DFT results

crystal, space group, system, theory, electronic density of states near the Fermi level (within about 0.4 eV) [states/eV per atom]
ScZrTiAl, P4/nmm, "neutral zirconium antisite on the aluminum site (Zr(Al)), 32-site supercell", r²SCAN, 1.042
SrRuIr2Ga4, R-3m, "sodium substituting for strontium (Na(Sr)), substituted fraction x = 1/4", r²SCAN, 0.380